Within HISS, C replacing O near the interface of an amorphous HfO2 layer on amorphous InGa3Zn2O8 (in the amorphous InGa3Zn2O8, 1.9 Å away from interface 1) (remark: one site in one model; the glass itself may hold the carrier; includes a wider rearrangement of the stack; an unsure charge correction; the same calculation in HSE06 missed its lab check) is found to have a transition level above valence band of amorphous InGa3Zn2O8 (+6/+4) of 3.23 eV. O interstitial near the amorphous Al2O3/amorphous InGa3Zn2O8 interface (0.8 Å inward from interface 1 in amorphous InGa3Zn2O8, bonded to 1 O + 1 Zn at q = +1 and to 1 Al + 1 Ga + 1 Zn at q = -2) was studied in TASK (remark: one site in one model; the glass itself may hold the carrier; includes a wider rearrangement of the stack; the defect moves or rebonds away from this site; not converged with the cell's size; its depth differs with its charge; the same calculation in HSE06 missed its lab check), where its transition level above valence band of amorphous InGa3Zn2O8 (0/-2) equals 0.96 eV.